Simulation summary

r2SCAN run on (110)-oriented elpasolite YNaRb2F6 surface (#225), a half layer of F termination above Rb2NaYF2 finished: surface energy = 0.40 J m-2
r2SCAN run on (100)-oriented monoclinic Ta2Hf2C3 surface (#12), a half layer of C termination above HfTa finished: surface energy = 2.92 J m-2
r2SCAN run on (100)-oriented orthorhombic AlGaO3 surface (#33), 3 O termination above 2 O finished: surface energy = 2.05 J m-2
r2SCAN run on NaVSe2 (R-3m), (10-14) surface, ending in Se over NaV finished: surface energy = 0.37 J m-2
r2SCAN run on (001)-oriented orthorhombic CuSmSrS3 surface (#62), a half layer of Sr termination above S finished: surface energy = 0.72 J m-2
r2SCAN run on (100)-oriented tetragonal AgMg3Sr4 surface (#123), a half layer of Sr termination above Mg3Ag finished: surface energy = 0.68 J m-2
r2SCAN run on (010)-oriented orthorhombic CrPrB4 surface (#55), 2 B termination above Pr finished: surface energy = 2.39 J m-2
r2SCAN run on (112)-oriented triclinic Tl3B3S10 surface (#2), 2 S termination above 2 S and S finished: surface energy = 0.13 J m-2
r2SCAN run on (100)-oriented tetragonal TiGeSb surface (#129), TiGeSb termination above TiGeSb finished: surface energy = 1.29 J m-2
r2SCAN run on orthorhombic CoSe2 (Pnnm), (110) surface, ending in Se over Se and 2 Co finished: surface energy = 0.71 J m-2
r2SCAN run on (110)-oriented cubic InLa3C surface (#221), a half layer of La termination above LaInC finished: surface energy = 0.83 J m-2
r2SCAN run on (001)-oriented tetragonal NiCrCaAs2 surface (#119), a half layer of Ca termination above As finished: surface energy = 0.61 J m-2